Calculated properties

| Compound | Space group | Functional | Bulk modulus [GPa] | measured |
|---|---|---|---|---|
| Ga8As7N | F-43m | DFT-r2SCAN | 77 | - |
| trigonal CoB<sub>4</sub>O<sub>6</sub>F<sub>2</sub> | P-3, trigonal | r²SCAN+U+rVV10 | 100 | - |
| cubic BiNbTa<sub>6</sub> | Pm-3, cubic | DFT-r2SCAN | 189 | - |
| InZr3F13 | P-3m1 | r²SCAN+rVV10 | 43 | - |
| tetragonal CrVH<sub>4</sub> | P4/mmm, tetragonal | DFT-r2SCAN | 114 | - |
| orthorhombic VThB<sub>4</sub> | Cmmm, orthorhombic | DFT-r2SCAN | 210 | - |
| hexagonal Cr<sub>8</sub>CoCd<sub>3</sub>S<sub>16</sub> | P6<sub>3</sub>mc, hexagonal | DFT-r2SCAN | 87 | - |
| tetragonal ScMn<sub>2</sub>Ba<sub>4</sub>SbO<sub>10</sub>F | I4<sub>1</sub>md, tetragonal | DFT-r2SCAN | 124 | - |
| Ba2IrO5 | Pnma | DFT-r2SCAN | 90 | - |
| hexagonal AlMn<sub>3</sub> | P6<sub>3</sub>/mmc, hexagonal | DFT-r2SCAN | 86 | - |
| tetragonal BeP<sub>2</sub>S<sub>6</sub> | I-42d, tetragonal | DFT-r2SCAN | 30 | - |
| tetragonal Al<sub>3</sub>AgMn<sub>4</sub> | P4/mmm, tetragonal | DFT-PBEsol | 174 | - |
| cubic CrNaTe<sub>2</sub> | Fd-3m, cubic | r²SCAN+rVV10 | 44 | - |
| tetragonal Ta<sub>2</sub>O<sub>5</sub> (tantala) | I4<sub>1</sub>/amd, tetragonal | r²SCAN+rVV10 | 237 | - |
| hexagonal HfN (hafnium nitride) | P6<sub>3</sub>/mmc, hexagonal | DFT-r2SCAN | 274 | HfN (rock salt, Fm-3m): bulk modulus = 306 GPa (from single-crystal elastic constants) |
| monoclinic BaB<sub>3</sub>C<sub>2</sub>N | C2/c, monoclinic | DFT-r2SCAN | 111 | - |
| orthorhombic PtPdCo<sub>2</sub>Ge<sub>2</sub> | Amm2, orthorhombic | DFT-PBEsol | 194 | - |
| orthorhombic TiYGe | Pnma, orthorhombic | DFT-PBEsol | 96 | - |
| Fe2O3 | I41/amd | r²SCAN+U | 148 | Fe2O3 (hematite, R-3c): bulk modulus = 202.7 GPa (polycrystal, 298 K, isothermal, ultrasonic interferometry) |
| monoclinic Pt<sub>7</sub>Co<sub>3</sub> | C2/m, monoclinic | DFT-r2SCAN | 241 | - |
| KNaMo2O6 | P4/mmm | DFT-r2SCAN | 211 | - |
| triclinic Au<sub>2</sub>Fe<sub>2</sub>CuF<sub>14</sub> | P-1, triclinic | r²SCAN+rVV10 | 22 | - |
| orthorhombic Co<sub>2</sub>FeB | Pnma, orthorhombic | DFT-r2SCAN | 233 | - |
| YMnNi4 | F-43m | DFT-r2SCAN | 147 | - |